First-principles data

We ran a mean-field microkinetic model on optB88-vdW//rev-vdW-DF2 (worse than guessing on published processes) on plasma-free, thermal ALD of MnP-type RhSi on its own Si-terminated (011) face (indexed with b < a < c), dosing Rh(CH2CHCH2)(CO)2 before SiH3N(CH3)2 (doses: 10 Pa for 2 s then 100 Pa for 10 s, with 5 s purges) (remark: this model missed its lab check; growth from the precursor alone may be false; the model has no sink for the precursor's carbon, so any that stays limits growth; no growth of RhSi, with solid C favoured; that may be false, as this functional puts deposition too far uphill) and found that its net growth per cycle (GPC) of Rh at 100 °C is 0.00 atoms/nm² and its net growth per cycle (GPC) of Si at 100 °C is 0.00 atoms/nm². We ran a mean-field microkinetic model on rev-vdW-DF2 (worse than guessing on published processes) on thermal Rh ALD on Rh(111) with (ethylcyclopentadienyl)(1,5-cyclooctadiene)rhodium(I) as the precursor and N2O as the co-reactant (doses: 10 Pa for 2 s then 100 Pa for 10 s, with 5 s purges, cod: 1,5-cyclooctadiene) (remark: this model missed its lab check; the model has no sink for the precursor's carbon, so any that stays limits growth; self-limited growth) and found that its net growth per cycle (GPC) of Rh at 300 °C is 1.3 atoms/nm² and its net growth per cycle (GPC) of Rh at 400 °C is 1.5 atoms/nm².